Calculated properties

AlGa7Sb8 (space group Pmm2) was studied in PET-MAD-S 1.6 (machine-learned potential), where its ΔE_f equals -0.2 eV atom⁻¹. Cs5SeCl3 (space group P-62m) was studied in PBE+D3(BJ) (remark: doubtful: it includes the strain energy of another functional's geometry), where its ΔE_f equals -1.5 eV atom⁻¹. Within MACE-MPA-0 (machine-learned potential), Ta2NbN3 (space group Pmc21) is found to have a ΔE_f of -1.0 eV atom⁻¹. Fe3V3Ta6C2 (space group Imm2) was studied in DFT (PBE), where its ΔE_f equals -0.3 eV atom⁻¹. Within DFT (PBEsol), Sn2GeSi (space group P21/m) is found to have a ΔE_f of 0.1 eV atom⁻¹. AlGa3As2Sb2 (space group P1) (P1 order with 42% unlike pairs) was studied in r2SCAN meta-GGA (remark: doubtful: it includes the strain energy of another functional's geometry), where its ΔE_f equals -0.3 eV atom⁻¹. Within DFT (PBEsol), Cu3Co3La2 (space group Pmmm) (remark: doubtful: it includes the strain energy of another functional's geometry) is found to have a ΔE_f of 0.2 eV atom⁻¹. NiScBaF7 (space group C2/c) was studied in PBE+U, where its ΔE_f equals -3.6 eV atom⁻¹.